Task: estimate the scalar-relativistic r²SCAN result for an isolated system of one neutral fluorine atom and one neutral manganese atom (minimum-energy electronic state among those found).
Answer: E(HOMO) at a distance of 0.4 Å -4.65 eV, E(HOMO) at a distance of 0.45 Å -4.54 eV, E(HOMO) at a distance of 0.5 Å -4.38 eV, E(HOMO) at a distance of 0.6 Å -3.67 eV, E(HOMO) at a distance of 0.7 Å -3.53 eV and E(HOMO) at a distance of 0.8 Å -3.98 eV

Q: What does rev-vdW-DF2 on r²SCAN+rVV10 geometries give for Pt (single atom) / free-standing pristine 1L 1H-MoTe₂ (remark: not checked against measurements)?
A: The through-plane migration barrier across the sheet from the deepest site is 1.25 eV.